According to DFT (r2SCAN), NbRh (Pmma) has a ħω_p (intraband, unscreened) of 5.48 eV, a lowest principal unscreened plasma frequency of 4.41 eV, a lowest-energy plasmon of 10.11 eV, a plasmonic quality factor −ε1/ε2 at 633 nm of 0.11, an absorptance averaged over the solar spectrum in the opaque limit of 33 % and a visible light transmittance of a 10 nm film of 15 %. According to DFT (r2SCAN), Ag5Al7 (Amm2) has an ε2^inter(3 eV) of 12 and an ε2^inter(5 eV) of 2.8. At the r2SCAN+rVV10 level, RbInPu2Br8 (P2/m) shows a calculated energy band gap of 1.06 eV. According to DFT (r2SCAN), orthorhombic Ca2Pt4Ga3 (Cmce) has a density of states at the Fermi level with spin-orbit coupling of 0.36 per eV per atom.